Simulation summary

ZnMe2 adsorbed on bare monoclinic ZrO2(-111), coverage 0.75 per nm², intact by r²SCAN+rVV10 → min. d(C–Zr), adsorbate C to surface Zr 2.71 Å, min. d(Zn–O), adsorbate Zn to surface O 2.14 Å, largest Zn-C bond length change upon adsorption 0.112 Å